With a calculation of effective masses (r2SCAN on HSE06's structure, without spin-orbit coupling), we obtain for SrGa2O4 (R-3m) a hole effective mass in the lightest direction of 2.39 m_0, an effective hole mass m$_h$* along the direction of largest mass of 3.23 m_0, a VB1–VB2 splitting at the VBM of 0.46 eV, a minimum energy separation to the next conduction band for states near the CBM of 2.59 eV and a minimum energy spacing between the highest and second-highest valence bands near the band edge of 0.00 eV. Calculations on Cd$_3$O$_2$S (Cmc2$_1$) with a calculation of effective masses (r2SCAN on HSE06's structure, without spin-orbit coupling) yield a hole effective mass in the lightest direction of 0.89 m_0, an effective hole mass m$_h$* along the direction of largest mass of 2.54 m_0, a m*$_{DOS}$,h of 1.81 m_0, a VB1–VB2 splitting at the VBM of 0.07 eV and a minimum energy spacing between the highest and second-highest valence bands near the band edge of 0.00 eV. Calculations on Hf$_3$Ba$_4$PoO$_{12}$ (R$\bar{3}$) with a calculation of effective masses (r2SCAN on HSE06's structure, without spin-orbit coupling) yield a hole effective mass in the lightest direction of 1.43 m_0, an effective hole mass m$_h$* along the direction of largest mass of 1.69 m_0, a VB1–VB2 splitting at the VBM of 1.15 eV, a minimum energy separation to the next conduction band for states near the CBM of 0.00 eV, a minimum energy spacing between the highest and second-highest valence bands near the band edge of 1.01 eV and an energy separation between the CBM and the opposite-spin conduction band edge of 0.00 eV. Calculations on Al$_4$PbBaO$_8$ (Imm2) with a calculation of effective masses (r2SCAN on HSE06's structure, without spin-orbit coupling) yield a hole effective mass in the lightest direction of 4.99 m_0, an effective hole mass m$_h$* along the direction of largest mass of 6.43 m_0, a VB1–VB2 splitting at the VBM of 0.89 eV, a minimum energy separation to the next conduction band for states near the CBM of 0.71 eV and a minimum energy spacing between the highest and second-highest valence bands near the band edge of 0.60 eV. With a calculation of effective masses (r2SCAN on HSE06's structure, without spin-orbit coupling), we obtain for CdTl$_2$O$_2$ (P$\bar{3}$m1) a hole effective mass in the lightest direction of 0.70 m_0, an effective hole mass m$_h$* along the direction of largest mass of 0.75 m_0, a VB1–VB2 splitting at the VBM of 1.09 eV, a minimum energy separation to the next conduction band for states near the CBM of 3.03 eV, a minimum energy spacing between the highest and second-highest valence bands near the band edge of 0.78 eV and an average effective mass of the heavier carrier (r2SCAN) of 0.73 m_0. With a calculation of effective masses (r2SCAN on HSE06's structure, without spin-orbit coupling), we obtain for InMgPS (Pmn2$_1$) a hole effective mass in the lightest direction of 0.14 m_0, a VB1–VB2 splitting at the VBM of 0.43 eV, a minimum energy separation to the next conduction band for states near the CBM of 0.55 eV, a minimum energy spacing between the highest and second-highest valence bands near the band edge of 0.35 eV and an average effective mass of the heavier carrier (r2SCAN) of 0.34 m_0. With a calculation of effective masses (r2SCAN on HSE06's structure, without spin-orbit coupling), we obtain for cesium oxide (Cs$_2$O) (R$\bar{3}$m) a hole effective mass in the lightest direction of 3.64 m_0, an effective hole mass m$_h$* along the direction of largest mass of 9.09 m_0, a VB1–VB2 splitting at the VBM of 0.26 eV, a minimum energy separation to the next conduction band for states near the CBM of 2.91 eV and a minimum energy spacing between the highest and second-highest valence bands near the band edge of 0.12 eV. Calculations on GaSiSe$_3$ (R$\bar{3}$) with a calculation of effective masses (r2SCAN on HSE06+D3's structure, without spin-orbit coupling) yield a hole effective mass in the lightest direction of 0.60 m_0, an effective hole mass m$_h$* along the direction of largest mass of 0.80 m_0, a VB1–VB2 splitting at the VBM of 0.77 eV, a minimum energy separation to the next conduction band for states near the CBM of 0.30 eV, a minimum energy spacing between the highest and second-highest valence bands near the band edge of 0.55 eV and an energy separation between the CBM and the opposite-spin conduction band edge of 0.00 eV. Calculations on SnGe2O6 (P-31m) with a calculation of effective masses (r2SCAN on HSE06's structure, without spin-orbit coupling) yield a hole effective mass in the lightest direction of 1.47 m_0, an effective hole mass m$_h$* along the direction of largest mass of 18.42 m_0, a VB1–VB2 splitting at the VBM of 0.33 eV, a minimum same-k energy spacing from the lowest conduction band to the next near the conduction band minimum in r²SCAN of 5.00 eV and a minimum energy spacing between the highest and second-highest valence bands near the band edge of 0.00 eV. With a calculation of effective masses (r2SCAN on HSE06's structure, without spin-orbit coupling), we obtain for WCdBa$_2$O$_6$ (R3) a hole effective mass in the lightest direction of 5.69 m_0, an effective hole mass m$_h$* along the direction of largest mass of 7.27 m_0, a VB1–VB2 splitting at the VBM of 0.21 eV, a minimum energy separation to the next conduction band for states near the CBM of 0.90 eV and a minimum energy spacing between the highest and second-highest valence bands near the band edge of 0.00 eV. Calculations on AcKO$_2$ (R$\bar{3}$m) with a calculation of effective masses (r2SCAN on HSE06's structure, without spin-orbit coupling) yield a hole effective mass in the lightest direction of 1.49 m_0, an effective hole mass m$_h$* along the direction of largest mass of 6.48 m_0, a VB1–VB2 splitting at the VBM of 0.11 eV, a minimum energy separation to the next conduction band for states near the CBM of 2.64 eV and a minimum energy spacing between the highest and second-highest valence bands near the band edge of 0.04 eV. With a calculation of effective masses (r2SCAN on HSE06's structure, without spin-orbit coupling), we obtain for Mg$_6$SbAsN$_2$ (P4/mmm) a hole effective mass in the lightest direction of 0.29 m_0, an effective hole mass m$_h$* along the direction of largest mass of 3.47 m_0, a VB1–VB2 splitting at the VBM of 0.00 eV, a minimum energy separation to the next conduction band for states near the CBM of 0.00 eV, a minimum energy spacing between the highest and second-highest valence bands near the band edge of 0.00 eV and an energy separation between the CBM and the opposite-spin conduction band edge of 0.00 eV.